Computed values

Calculations on Mn solute at the Σ11 (332)/[1-10] symmetrical tilt grain boundary of bcc Mo (substituting on the most open Mo site, one solute atom per 0.93 nm²) with r2SCAN (remark: this method missed its lab check) yield a solute binding energy relative to a substitutional site in bulk Mo, negative if bound of -0.05 eV.
Calculations on Ar at the coincidence interface of Mo(001) with TiN(001) (substituting on the most compressed Mo site, one solute atom per 0.79 nm², matched at 8:9 surface cells, rotated by 45°, TiN strained by -0.7% and -0.7%) with r2SCAN (remark: not checked against measurements; an idealized interface, with no sites tried inside the TiN) yield a solute binding energy relative to a substitutional site in bulk Mo, negative if bound of -2.34 eV.
Calculations on hafnium at the coincidence-lattice interface of molybdenum (110) with the tantalum-terminated (0001) face of WC-type TaN (substituting on the most open Mo site, one solute atom per 1.05 nm², matched at 15:14 surface cells, rotated by 0.4°, TaN strained by 1.4% and -0.7%) with r2SCAN (remark: not checked against measurements; an idealized interface, with no sites tried inside the TaN) yield a solute binding energy relative to a substitutional site in bulk Mo, negative if bound of 0.16 eV.